DFT results

| Crystal | Space group | Method | Result |
|---|---|---|---|
| Mg3Zn3GeO8 | C2/m | GGA-PBEsol | mean electronic relative permittivity 3.942; long-wavelength refractive index (mean over directions) 1.986 |
| Mg6NPBi2 | Fm-3m | HSE | volume 20 Å³/atom |